crystal; system; functional; remark; peak depth of the impinging Xe relative to the slab's highest atom (negative on the vacuum side) [angstrom]; closest approach d_min of the incident particle to any Pt atom [angstrom]; max. recoil energy (target Pt atoms) [eV]
clean (111) surface of platinum; one impact of a neutral 6.8 eV Xe atom, polar angle of incidence 30°, impact parameters of 1.00 Å and 1.90 Å with respect to two first-layer Pt atoms, surface temperature 0 K; r²SCAN molecular dynamics; one trajectory, not a mean; -1.67; 2.13; 2.35